Q: What does r²SCAN+rVV10 give for ordered CdTe₀.₂₅Se₀.₇₅ [Cm]?
A: The energy of formation is -0.7 eV/atom.

Task: estimate the r2SCAN result for Mo₅TiZr₂N₃ [P4/mmm].
Answer: energy of formation -1.0 eV/atom

Q: What does r2SCAN give for Cu₃GdO₃ [P222₁]?
A: The energy of formation is -1.6 eV/atom.

Q: What does r2SCAN give for Ta4Ge [P21/c]?
A: The energy of formation is -0.1 eV/atom.

Q: What does r²SCAN+U give for CoAcO₃ [C2/c]?
A: The energy of formation is -2.5 eV/atom.

Task: estimate the r2SCAN result for AlRhZrO5 [Pc].
Answer: energy of formation -2.7 eV/atom

Task: estimate the r2SCAN result for CrNiC [Pmn21].
Answer: energy of formation 0.1 eV/atom

Task: estimate the r2SCAN result for BeCN₂ [Cc].
Answer: energy of formation -0.5 eV/atom

Task: estimate the r²SCANh result for CoCr4Te8 [P-3m1].
Answer: energy of formation -0.4 eV/atom

Task: estimate the r²SCAN+rVV10 result for TiP2 [C2/m] (no spin).
Answer: energy of formation -0.7 eV/atom

Task: estimate the r2SCAN result for K₄BN₂Cl [P2₁/c].
Answer: energy of formation -0.9 eV/atom

Task: estimate the r2SCAN result for Mg4TaN4 [P-1].
Answer: energy of formation -1.1 eV/atom

Q: What does r²SCAN+rVV10 give for NaSc₂O₆P [P2₁/c] (without spin polarization)?
A: The energy of formation is -3.2 eV/atom.

Q: What does r2SCAN give for Zr₃SrCS₅ [Pbam]?
A: The energy of formation is -1.8 eV/atom.

Task: estimate the r²SCAN+rVV10 result for V₃Se₅ [C2/c].
Answer: energy of formation -0.9 eV/atom

Q: What does r²SCAN+rVV10 give for Mo₃Sn₂O₈ [R3m]?
A: The energy of formation is -1.9 eV/atom.